Calculated properties

1. tetragonal Ge2 O8 Pa1 Y1 in I-4m2, #119: DFT-r2SCAN volume 13.2 Å³ per atom
2. Hf3TiZn8 in P3m1: DFT-r2SCAN field gradient Vzz (Ti) -0.40 ×10²¹ V/m², field gradient's asymmetry (Ti) 0.00, quadrupole coupling size (Ti) 2.41 MHz, highest NQR line (Ti) 0.516 MHz
3. orthorhombic C4H6ClN3O5 in Pca21, #29: r2SCAN+rVV10 shifted to the HSE06 gap refractive index at long wavelengths 1.70, electronic permittivity 2.90, refractive index at 589 nm 1.74, birefringence at long wavelengths 0.157, birefringence at 589 nm 0.183, Abbe number 28
4. orthorhombic Sc2 Se1 in Cmcm, #63: DFT-r2SCAN magnetic moment 0.00 μB per atom